formula	space group	method	average TD-DFT excitation energy of the F-center absorption band [eV]	TDDFT transition energy of the lowest F-center sub-band [eV]	F-band splitting from TDDFT [eV]
Sr2TeS	P4/mmm, no. 123	TDDFT on the F centre (PBE0, in an embedded cluster)	2.40	2.403	0.00
CsNaSe	P4/nmm, no. 129	TDDFT on the F centre (PBE0, in an embedded cluster)	2.32	2.237	0.12
matlockite-type barium fluoroiodide	-	TDDFT on the F centre (PBE0, in an embedded cluster)	2.31	2.27	0.10